Calculated properties

Crystal; Space group; Case; Method; Remark; Result
monoclinic RuRh (0 0 1); #12; 4.1 Å slab; SevenNet-0 (machine-learned potential); -; E_surf 2.01 J/m^2
tetragonal Ti₂AgCu; #99; -; DFT-PBEsol; -; compression modulus 139 GPa
orthorhombic Nb₂VC₃; #71; -; PET-MAD-S 1.6 (machine-learned potential); -; ΔH_f -0.63 eV/atom
Pd (0 0 1); -; 5.9 Å slab; DFT (r2SCAN); -; "average nearest-neighbor distance 2.751 Å; film thickness measured between the outermost atomic centers 3.861 Å; shortest nearest-neighbor distance 2.751 Å"
NaSn2As2; C2/m; -; DFT-PBE; doubtful; near-Fermi-level density of states (DOS, window half-width ≈ 0.4 eV) 0.308 states/eV per atom
trigonal ZrMoN₂; #156; titanium dopant on a zirconium site, 1 out of 9; DFT-PBEsol; -; ΔE_sub -0.21 eV
hexagonal TaAl₅; #182; -; r2SCAN+SOC; -; near-Fermi-level density of states (DOS, window half-width ≈ 0.4 eV) 0.432 states/eV per atom
AuSn4; C2/c; neutral Sn interstitial, 30-atom cell, Au-rich; DFT-PBEsol; -; formation enthalpy 1.90 eV
theta-Al₂Cu (1 0 0); #140; 9.1 Å slab; DFT-PBE; doubtful: the k-mesh, or the interpolation on it, may be too coarse; shortest nearest-neighbor distance 2.420 Å
monoclinic ordered W₀.₅Mo₀.₅S₁.₇₅Se₀.₂₅; #6; neutral sulfur on the molybdenum site (next to 6 S), 24-atom supercell, referenced to the pure elements; rev-vdW-DF2; -; formation enthalpy 5.78 eV
orthorhombic ordered Hf₀.₅Ti₁.₅N; #38; tin dopant on a titanium site (site 2 of 2), doped with 16.7% tin; DFT-PBEsol; -; near-Fermi-level density of states (DOS, window half-width ≈ 0.4 eV) 0.543 states/eV per atom
HfTi5N6; C2/m; (100) surface, 12.9 Å film; DFT-PBE; -; WF 2.90 eV